First-principles data

Task: estimate the r2SCAN with semicore states result for an O atom (bonded to 1 In and 2 Ga at 1.85 to 2.16 Å) in underdense amorphous InGaZnO$_4$ of density 5.53 g/cm³ (quenched structure 2, no defects) (remark: such values missed their lab check; a learned potential made the glass).
Answer: ¹⁷O NMR quadrupolar coupling parameter C_Q 4.17 MHz